{"compound": "TlW2MoO8", "space_group": "P-3m1", "method": "r²SCAN+U", "net magnetization [μB per atom]": 0.00}
{"compound": "mu-Co6Nb7", "method": "DFT (r2SCAN)", "net magnetization [μB per atom]": 0.00}
{"compound": "Pu2Na3Cl8", "space_group": "C2/m", "method": "r²SCAN+rVV10", "net magnetization [μB per atom]": 0.85}
{"compound": "PuBe2RbCl8", "space_group": "R-3", "method": "r²SCAN+U", "net magnetization [μB per atom]": 0.42}
{"compound": "PuGe2", "space_group": "I4_1/amd", "method": "DFT (r2SCAN)", "net magnetization [μB per atom]": 0.00}
{"compound": "PuAgKBr5", "space_group": "C2/c", "method": "r²SCAN+U", "net magnetization [μB per atom]": 0.62}
{"compound": "MoNaRb2Cl6", "space_group": "Fm-3m", "method": "r²SCAN+U+rVV10", "net magnetization [μB per atom]": 0.00}
{"compound": "NbPdBa2O6", "space_group": "Fm-3m", "method": "DFT (r2SCAN)", "net magnetization [μB per atom]": 0.00}